Calculated properties

| compound | case | method | remark | result |
|---|---|---|---|---|
| bare α-Al2O3(0001) | reaction SiH2(NEt2)2 → SiH2(NEt2)* + NEt2* (dissociative adsorption), lateral cell size 1.37 nm² | rev-vdW-DF2//r2SCAN+rVV10 | r2SCAN+rVV10 missed its lab check on barriers; the saddle may be that of another motion | activation energy from the adsorbed state 1.47 eV; E_TS relative to the separated reactants -1.68 eV; E_a,rev 0.01 eV |
| H-terminated Ge(111) (one H per surface Ge atom) | etch step (*Ge)2Ge(OH)2 + H2O(g) + H2O(g) → (*Ge)Ge(OH)3 + *GeH + H2O(g) (H2O breaking the Ge-Ge back bond, with a second H2O as the proton's relay; once the site has reacted with 1 H2O), 1.25 nm² slab model | RPBE//r2SCAN+rVV10 | r2SCAN+rVV10 missed its lab check on barriers | activation energy from the adsorbed state 2.13 eV; barrier height relative to the separated reactants 1.76 eV; E(TS) − E(adsorbed products) 1.04 eV |
| β-Si3N4(0001) with NH2 at 6.0 × 10¹⁴ cm⁻² and NH at 6.0 × 10¹⁴ cm⁻² | reaction N-H* + SiH2(NMe2)2 → N-SiH2(NMe2)* + HNMe2 (first ligand exchange), lateral cell size 1.50 nm² | RPBE//r2SCAN+rVV10 | r2SCAN+rVV10 missed its lab check on barriers; a higher saddle may lie on the way | activation energy from the adsorbed state 1.39 eV; E_TS relative to the separated reactants 1.85 eV; E(TS) − E(adsorbed products) 1.55 eV; overall energy barrier including desorption (largest rise from any state to a subsequent one) 1.85 eV |
| H-terminated Si(100)-(2×1) with one H per dimer atom | reaction Si-H* + Zr(NEtMe)4 → Si-Zr(NEtMe)3* + HNEtMe (ligand exchange on a hydrogen-ended surface), lateral cell size 1.18 nm² | RPBE//r2SCAN+rVV10 | not checked against measurements; crowded by its periodic images; the saddle covers only part of the step | activation energy from the adsorbed state 0.51 eV; E_TS relative to the separated reactants 1.22 eV; E(TS) − E(adsorbed products) -0.33 eV |
| amorphous HfO2 with 6.7 F/nm² | ligand transfer F* + GeCl4 → Cl* + GeFCl3, which hands Cl to a top Hf atom (originally bonded to 5 F and 1 O), A = 1.19 nm² per surface cell | r2SCAN+rVV10 | this method missed its lab check on barriers; one patch of a glass that a learned potential made; the barrier may be largely the molecule's release from another site; the surface is metastable, as it has a lower form | activation energy from the adsorbed state 0.88 eV; TS energy relative to separated reactants 0.12 eV; reverse reaction barrier with the products still adsorbed 0.39 eV; overall barrier including desorption (largest rise from any state to a later one) 1.08 eV |
| otherwise clean Si(111)-2×2 with adatoms | reaction F* + H* → HF(g) (recombinative desorption) at an adatom and the nearest rest atom (Si-F and Ge-H), 1.54 nm² cell | RPBE//r2SCAN+rVV10 | r2SCAN+rVV10 missed its lab check on barriers | activation energy barrier (E_a) 2.33 eV; reverse activation barrier measured from the adsorbed final state 0.50 eV |
| (2×1)-reconstructed diamond(100), dimer atoms each terminated by one F | etch step (*C)2(*CF)CF + HF(g) → (*C)2CF2 + *CHF (HF breaking the C-C dimer bond), 1.01 nm² slab model | HSE06-D3(BJ)//r2SCAN+rVV10 with a CCSD(T) cluster correction | r2SCAN+rVV10 missed its lab check on barriers | activation energy from the adsorbed state 6.88 eV; barrier height relative to the separated reactants 6.82 eV; E_a,rev 1.01 eV; E_a,overall (largest value of later-state energy minus earlier-state energy) 6.88 eV |
| GaAs (001) (beta2(2x4) reconstruction, otherwise clean) | reaction SH* → S* + H* (decomposition of an adsorbed fragment; the group's H moves to a surface As atom that is three or more bonds from its site, and its S atom bonds to a surface Ga atom that is two bonds from its site) at a threefold atom at the trench's edge and the dimer atom that it bears (Ga-SH and As-H), lateral cell area of 2.55 nm² | r2SCAN+rVV10 | this method missed its lab check on barriers | activation energy barrier (E_a) 0.89 eV; E_a,rev 0.19 eV |
| 5-coordinated surface site of ScF3 (100) | ligand transfer F* + AlCl(CH3)2 → CH3* + AlFCl(CH3), which hands CH3 to a top Sc atom (originally bonded to 5 F; already with 1 CH3 in place of as many F), A = 1.62 nm² per surface cell | r2SCAN+rVV10 | this method missed its lab check on barriers; a higher saddle may lie on the way; a lower path may exist; other bonds change too | activation energy from the adsorbed state 2.12 eV; TS energy relative to separated reactants -0.26 eV; reverse reaction barrier with the products still adsorbed 0.23 eV |
| a-SiO2 with 4.1 F atoms/nm² | etch step (*O)SiF3 + HF(g) + H2O(g) → *OH + H2O(g) + SiF4(g) (HF breaking the last Si-O back bond, with H2O as the proton's relay; once the site has reacted with 2 HF), reacting Si initially has nearest neighbors F at 1.56, 1.57 and 1.57 Å and O at 1.60 Å and loses its bond to the one at 1.60 Å, 1.45 nm² cell | HSE06-D3(BJ)//r2SCAN+rVV10 with a ωB97M-V cluster correction | r2SCAN+rVV10 missed its lab check on barriers; a higher saddle may lie on the way; one patch of a glass that a learned potential made; one site of one small amorphous model; the saddle covers only part of the step; the saddle may be that of another motion; the surface is metastable, as it has a lower form | activation energy from the adsorbed state 0.89 eV; barrier height relative to the separated reactants -0.18 eV; E(TS) − E(adsorbed products) 0.66 eV; overall energy barrier (largest increase from any state to a subsequent one, including desorption) 1.09 eV |
| (10-10) surface of fluorinated wurtzite-type ZnO, 11.9 F atoms/nm² | ligand transfer F* + SiI(CH3)3 → I* + SiF(CH3)3, which hands I to a top Zn atom (originally bonded to 4 F and 1 O), A = 1.34 nm² per surface cell | ωB97M-V//r2SCAN+rVV10 | r2SCAN+rVV10 missed its lab check on barriers; a higher saddle may lie on the way; the surface is metastable, as it has a lower form | activation energy from the adsorbed state 0.40 eV; TS energy relative to separated reactants -0.37 eV; reverse reaction barrier with the products still adsorbed 1.53 eV |
| amorphous Zr2Al2O7 | reaction Zr-O + H2 → Zr-H + H-O of one molecule with one Zr-O bond, at one 2.21 Å bond picked as typical, with the attacked Zr bonded to 7 O, and the leaving O to 2 Al and 1 Zr at angles of 97° and 139° to the bond | r2SCAN+rVV10 | barely checked against measurements; a learned potential made the glass; probably about 0.2 eV too low, to judge by coupled cluster on molecules; the search is unsure in glasses with a metal; includes the molecule's move from another atom, where it may react more easily; the attacked bond doesn't fully break; a higher saddle may lie on the way | reaction barrier measured from the molecule's most stable state beside the bond 1.34 eV |
| Ta(110) clean surface | reaction ZnEt2 → ZnEt* + Et* (dissociative adsorption), lateral cell area of 1.23 nm² | rev-vdW-DF2//r2SCAN+rVV10 | r2SCAN+rVV10 missed its lab check on barriers | activation energy from the adsorbed state 0.03 eV; transition state energy with respect to the isolated reactants -1.56 eV; E_a,rev 1.03 eV |
| bare Co(0001) | etch step SF6(g) → F (on 3 Co) + SF5 (on 2 Co), where the SF5 is held only through its F, with no bond from its S to the surface (SF6 breaking its S-F bond), 0.84 nm² cell | rev-vdW-DF2//r2SCAN+rVV10 | not checked against measurements; a lower path may exist | activation energy from the adsorbed state 0.15 eV; TS energy relative to separated reactants -0.03 eV; reverse reaction barrier 2.52 eV; overall barrier height, max(E_j − E_i) for state j after state i 0.15 eV |
| β-PbF2(111) surface | ligand transfer F* + SiCl2(CH3)2 → Cl* + SiFCl(CH3)2, which hands Cl to a top Pb atom (originally bonded to 7 F), A = 1.35 nm² per surface cell | ωB97M-V//r2SCAN+rVV10 | r2SCAN+rVV10 missed its lab check on barriers; a barrierless path may exist; a lower path may exist | E_a from the initial state of the path 0.19 eV; TS energy relative to separated reactants -0.30 eV |
| amorphous Ta2O5 | reaction Ta-O + H2S → Ta-SH + H-O of one molecule with one Ta-O bond, at one 1.84 Å bond picked for a low transition state, with the attacked Ta bonded to 6 O, and the leaving O to 2 Ta at an angle of 141° to the bond | PBE0-D3(BJ) on r2SCAN+rVV10 geometries | barely checked against measurements; a learned potential made the glass; other bonds change too; probably about 0.2 eV too low, to judge by coupled cluster on molecules; the search is unsure in glasses with a metal; includes the molecule's move from another atom, where it may react more easily; the attacked bond doesn't fully break; a higher saddle may lie on the way | reaction barrier measured from the molecule's most stable state beside the bond 0.72 eV |
| bare InAs(110) | reaction MeOH → OMe* + H* (dissociative adsorption), 1.57 nm² cell | ωB97M-V//r2SCAN+rVV10 | r2SCAN+rVV10 missed its lab check on barriers | activation energy from the adsorbed state 1.75 eV; transition state energy with respect to the isolated reactants 0.83 eV; E_a,rev 0.61 eV |
| clean InN(11-20) surface | reaction AlCl3(g) → AlCl2* + Cl* (dissociative adsorption; AlCl2 goes to the In atom and Cl to the N atom) at two bonded surface atoms (bare In and bare N), lateral cell area of 1.40 nm² | HSE06-D3(BJ)//r2SCAN+rVV10 | r2SCAN+rVV10 missed its lab check on barriers; a lower path may exist | activation energy from the adsorbed state 3.63 eV; transition state energy with respect to the isolated reactants -0.49 eV; E_a,rev 0.70 eV |
| amorphous HfSiO4 network | reaction Si-O + NH3 → Si-NH2 + H-O of one molecule with one Si-O bond, single 1.6 Å bond picked for low TS energy, attacked Si 4-fold coordinated by O, leaving O 2-fold coordinated by Si, bond angle at that O 130° | r2SCAN on r2SCAN+rVV10 geometries | barely checked against measurements; a learned potential made the glass; other bonds change too; probably about 0.2 eV too low, to judge by coupled cluster on molecules; the search is unsure in glasses with a metal; includes the molecule's move from another atom, where it may react more easily; the attacked bond doesn't fully break | reaction barrier measured from the molecule's most stable state beside the bond 1.53 eV |
| (0001) LaF3 surface | ligand transfer F* + TiBr4 → Br* + TiFBr3, which hands Br to a top La atom (originally bonded to 9 F), A = 1.33 nm² per surface cell | ωB97M-V//r2SCAN+rVV10 | r2SCAN+rVV10 missed its lab check on barriers; a higher saddle may lie on the way; other bonds change too; the saddle may be that of another motion | activation energy from the adsorbed state 0.33 eV; TS energy relative to separated reactants -1.02 eV; reverse reaction barrier with the products still adsorbed 0.81 eV; overall barrier including desorption (largest rise from any state to a later one) 1.37 eV |
| amorphous Nb2O5 | reaction Nb-O + NH3 → Nb-NH2 + H-O of one molecule with one Nb-O bond, at one 2 Å bond picked as typical, with the attacked Nb bonded to 6 O, and the leaving O to 2 Nb at an angle of 148° to the bond | rev-vdW-DF2 on r2SCAN+rVV10 geometries | barely checked against measurements; a learned potential made the glass; other bonds change too; probably about 0.2 eV too low, to judge by coupled cluster on molecules; the search is unsure in glasses with a metal; includes the molecule's move from another atom, where it may react more easily; the attacked bond doesn't fully break | reaction barrier measured from the molecule's most stable state beside the bond 2.30 eV |